Simulation summary

revTPSS run on Sr4Pd5Zn3 [#187] finished: density = 6.41 g/cm³, states at Fermi level = 0.44 per eV per atom
r2SCAN run on SrLa4Pt4 [#87] finished: density = 8.53 g/cm³, energy above competing phases = 31 meV/atom, cohesive energy = 5.57 eV/atom, states at Fermi level = 0.65 per eV per atom
r2SCAN run on TiWP2 [#44] finished: density = 8.29 g/cm³, energy above competing phases = -9 meV/atom, cohesive energy = 5.74 eV/atom, states at Fermi level = 0.08 per eV per atom
rev-vdW-DF2 run on CaC [#12] finished: density = 1.98 g/cm³, energy above competing phases = 125 meV/atom, states at Fermi level = 0.53 per eV per atom